First-principles data

At the TM level, Ga substituting for Si (site 1 of 4) in SnSi4Ge5 (R3m) (1 in 16) shows a density of states within about 0.4 eV of the Fermi level of 0.091 states/eV per atom.
According to PBEsol, Ba$_{4}$SbS$_{2}$ (Cmcm) has a density of states within about 0.4 eV of the Fermi level of 0.575 states/eV per atom, a shear modulus (Hill average) of 15.59 GPa, a Young's modulus (Hill average) of 40.34 GPa, a Poisson's ratio (Hill average) of 0.293, a longitudinal speed of sound in a polycrystal of 3.352 km/s and a transverse speed of sound in a polycrystal of 1.812 km/s.
According to PBEsol, a vanadium-for-Ti substitution (next to 8 Rh and 4 Ti) in Ti$_{3}$IrRh$_{2}$ (P4/mmm) (substituted fraction x = 1/12) has a density of states within about 0.4 eV of the Fermi level of 1.054 states/eV per atom, a spin polarisation near the Fermi level of 3.83 % and a largest spin moment on one atom of 0.997 μB.
At the vdW-DF3-opt1 level, Y$_{2}$CuAs$_{2}$ (P6$_{3}$/mmc) shows a density of states within about 0.4 eV of the Fermi level of 0.315 states/eV per atom.
According to optB88-vdW, Sr$_{2}$AuGe$_{3}$ (Fmmm) has a density of states within about 0.4 eV of the Fermi level of 0.265 states/eV per atom.
At the AM05 level, Rh substituting for Sn in A15 V3Sn (Pm-3n) (25% Rh) shows a density of states within about 0.4 eV of the Fermi level of 1.271 states/eV per atom.
At the LDA level, a neutral Nb antisite on the W site (site 3 of 3) in NbW$_{3}$S$_{3}$Se$_{5}$ (P3m1) (supercell of 36 atoms) shows a density of states within about 0.4 eV of the Fermi level of 0.357 states/eV per atom.
At the r2SCAN level, a neutral Co-on-Fe antisite in Fe2Co3 (I4/mmm) (25-atom cell) shows a density of states within about 0.4 eV of the Fermi level of 0.542 states/eV per atom, a spin polarisation near the Fermi level of -51.07 %, a net spin moment of the cell of 54.78 μB and a largest spin moment on one atom of 2.916 μB.
At the WC level, a Li-for-Si substitution (9-fold site) in Pt$_{2}$Si (P31m) (substituted fraction x = 1/9) shows a density of states within about 0.4 eV of the Fermi level of 0.330 states/eV per atom.
According to r2SCAN, Sn substituting for Ni (4-fold site) in CuNi5Se8 (F-43m) (5% Sn) has a density of states within about 0.4 eV of the Fermi level of 0.621 states/eV per atom.
At the PBEsol level, TaVGa (Imma) shows a density of states within about 0.4 eV of the Fermi level of 0.748 states/eV per atom, a shear modulus (Hill average) of 107.7 GPa, a Young's modulus (Hill average) of 272.9 GPa, a Poisson's ratio (Hill average) of 0.267, a longitudinal speed of sound in a polycrystal of 5.484 km/s and a transverse speed of sound in a polycrystal of 3.093 km/s.
According to r2SCAN, Co$_{2}$RuPdCu$_{3}$ (Fmm2) has a density of states within about 0.4 eV of the Fermi level of 0.785 states/eV per atom, a spin polarisation near the Fermi level of -20.95 % and a largest spin moment on one atom of 2.063 μB.
At the optB88-vdW level, a P-for-Si substitution in GeSiCSn (Pmc2$_{1}$) (substituted fraction x = 1/8) shows a density of states within about 0.4 eV of the Fermi level of 0.127 states/eV per atom.
According to HSE06, LaAuCu4 (F-43m) has a density of states within about 0.4 eV of the Fermi level of 0.382 states/eV per atom.
At the v2-sregTM level, YAu$_{2}$Al$_{4}$Si (P4/nmm) shows a density of states within about 0.4 eV of the Fermi level of 0.228 states/eV per atom.
At the TASK level, Mg$_{4}$TiIn (Amm2) shows a density of states within about 0.4 eV of the Fermi level of 0.458 states/eV per atom, a spin polarisation near the Fermi level of 17.57 % and a largest spin moment on one atom of 1.794 μB.